Simulation summary

We ran PBEsol on InTiAs2 [P3m1] and found that its density of states within about 0.2 eV of the Fermi energy is 0.715 states/eV per atom, its spin polarization ratio near the Fermi energy is 45.10 % and its maximum site-projected spin moment is 0.651 μB. We ran PBE on VTaC2 [P-6] and found that its density of states within about 0.4 eV of the Fermi energy is 0.532 states/eV per atom.